Simulation summary

Cl at the asymmetric 52.2° grain boundary (3 -4 0)/(2 -11 10) (Σ75) in CsCl-type RuAl (lowest arrangement found, 3.0 solute atoms per nm²) was studied in r2SCAN (remark: not checked against measurements; the solute changed the boundary's structure; counted from an added atom in the bulk, though it's lower there on a host's site; a lower structure may exist), where its segregation energy from an interstitial site in bulk RuAl (negative if bound) (mean per solute atom) equals -4.64 eV.
interstitial C at the coincidence interface of RuAl(110) with O-terminated α-quartz SiO2(0001) (one solute atom per 1.26 nm², matched at 10:6 surface cells, rotated by 0°, SiO2 strained by 1.1% and -1%) was studied in RPBE (remark: not checked against measurements; an idealized interface, with no sites tried inside the SiO2; the partner has distorted; the host has moments that may be an artifact; the interface was relaxed in a higher electronic state), where its segregation energy from an interstitial site in bulk RuAl (negative if bound) (most stable site) equals -0.60 eV.